Computed values

## Fe2La2O3S2 in I4/mmm, no. 139
r²SCAN results
net magnetic moment μ: 0.0 μB/atom

## RhBaOF4 in Pbcm, no. 57
r²SCAN results
net magnetic moment μ: 0.1 μB/atom

## C3H12CuN2O9S in P-1
r2SCAN+rVV10 results
net magnetic moment μ: 0.0 μB/atom

## VSbP2O8 in P2_1/m, no. 11
r2SCAN+U results
net magnetic moment μ: 0.0 μB/atom

## SnCrEu2O6 in Fm-3m, no. 225
r2SCAN+U results
net magnetic moment μ: 1.6 μB/atom

## Hf7P4 in C2/m, no. 12
r²SCAN results
net magnetic moment μ: 0.0 μB/atom

## Li2CuF4 in P4122
r2SCAN+U results
net magnetic moment μ: 0.0 μB/atom

## AgNa3F7 in Cm, no. 8
r²SCAN results
net magnetic moment μ: 0.0 μB/atom

## Zn5Fe in Cm, no. 8
r²SCAN results
net magnetic moment μ: 0.4 μB/atom

## Cr4V3Nb in P4/mmm, no. 123
r²SCAN results
net magnetic moment μ: 0.4 μB/atom

## Ti2Eu2O7 in Fd-3m, no. 227
r²SCAN results
net magnetic moment μ: 1.1 μB/atom

## FeP4O12 in C2/c, no. 15
r2SCAN+U results
net magnetic moment μ: 0.0 μB/atom